{"compound": "B2 CoGa", "system": "(110) slab", "method": "DFT-r2SCAN", "surface energy [J/m²]": 1.60}
{"compound": "potassium palladium iodide (K6PdI4)", "space_group": "#167", "system": "(12-32) slab", "method": "r²SCAN+rVV10", "surface energy [J/m²]": 0.22}
{"compound": "Sc6Cu2O", "space_group": "P21/c", "system": "(11-2) surface", "method": "r²SCAN+rVV10", "surface energy [J/m²]": 1.77}
{"compound": "Ga9As8N", "space_group": "P1", "system": "(100) surface", "method": "DFT-r2SCAN", "surface energy [J/m²]": 0.79}
{"compound": "AgCuZnSiS4", "space_group": "Pc", "system": "(011) surface", "method": "DFT-r2SCAN", "surface energy [J/m²]": 0.36}
{"compound": "Bi3Cl7S", "space_group": "#156", "system": "(10-12) slab", "method": "r²SCAN+D4", "surface energy [J/m²]": 0.17}
{"compound": "intermetallic TaW4", "space_group": "#139", "system": "(112) slab", "method": "DFT-r2SCAN", "surface energy [J/m²]": 3.73}
{"compound": "indium monoselenide", "space_group": "#58", "system": "(031) slab", "method": "r²SCAN+rVV10", "surface energy [J/m²]": 0.58}
{"compound": "TbIr2P", "space_group": "Pnma", "system": "(210) surface", "method": "DFT-r2SCAN", "surface energy [J/m²]": 1.43}
{"compound": "intermetallic Ni9RuCu2", "space_group": "#164", "system": "(20-21) slab", "method": "DFT-r2SCAN", "surface energy [J/m²]": 2.07}
{"compound": "mercury vanadium oxide (Hg3V2O6)", "space_group": "#2", "system": "(10-2) slab", "method": "r²SCAN+rVV10", "surface energy [J/m²]": 0.52}
{"compound": "wurtzite-derived orthorhombic zinc tin nitride", "space_group": "#33", "system": "(210) slab", "method": "DFT-r2SCAN", "surface energy [J/m²]": 1.68}
{"compound": "bismuth magnesium oxide (BiMgO3)", "space_group": "#146", "system": "(01-12) slab", "method": "DFT-r2SCAN", "remark": "may be polar", "surface energy [J/m²]": 0.65}
{"compound": "β-copper pyrovanadate", "system": "(011) slab", "method": "r²SCAN+U+rVV10", "surface energy [J/m²]": 0.68}
{"compound": "Bi4KPtRh3Sr", "space_group": "#6", "system": "(010) slab", "method": "r²SCAN+rVV10", "surface energy [J/m²]": 0.77}
{"compound": "LaReBeB3", "space_group": "Cmmm", "system": "(110) surface", "method": "DFT-r2SCAN", "surface energy [J/m²]": 1.81}
{"compound": "intermetallic Zr2Ni2Sn", "space_group": "#136", "system": "(100) slab, without spin polarization", "method": "DFT-r2SCAN", "surface energy [J/m²]": 1.99}
{"compound": "calcium gallium oxide (Ca2Ga2O5)", "space_group": "#46", "system": "(110) slab", "method": "DFT-r2SCAN", "surface energy [J/m²]": 1.38}
{"compound": "strontium iridium silicide (Sr2IrSi)", "space_group": "#160", "system": "(0001) slab", "method": "r²SCAN+rVV10", "surface energy [J/m²]": 0.42}
{"compound": "AsBaInTe", "space_group": "#14", "system": "(102) slab", "method": "r²SCAN+rVV10", "surface energy [J/m²]": 0.38}
{"compound": "titanium ruthenium aluminum silicide (Ti3Ru6AlSi2)", "space_group": "#71", "system": "(010) slab", "method": "DFT-r2SCAN", "surface energy [J/m²]": 2.47}
{"compound": "Al4CRbScSe6", "space_group": "#216", "system": "(110) slab", "method": "r²SCAN+rVV10", "remark": "may be polar", "surface energy [J/m²]": 0.90}
{"compound": "Mg4MnTaN6", "space_group": "Cm", "system": "(110) surface", "method": "DFT-r2SCAN", "remark": "may be polar", "surface energy [J/m²]": 1.81}
{"compound": "RaNi2P4", "space_group": "Immm", "system": "(121) surface, no spin", "method": "DFT-r2SCAN", "surface energy [J/m²]": 0.59}